α-cristobalite SiO$_{2}$(101) with a single-silanol density of 4.9 nm⁻², reaction O-GaCl2* + H2O → O-GaCl(OH)* + HCl (co-reactant's ligand exchange; following O-H* + GaCl3 → O-GaCl2* + HCl; the grafted Ga is bonded to one O and one OH of the surface), 1.63 nm² cell by r2SCAN+rVV10 → vacuum-aligned highest occupied eigenvalue of the slab in the final state without any gas-phase product -8.04 eV, energy of the slab's lowest unoccupied state relative to the vacuum level after reaction and removal of any gas-phase product -1.85 eV, reaction-induced change in the cell's outward surface dipole, with any gaseous byproduct removed, relative to the surface before the step 0.31 e Å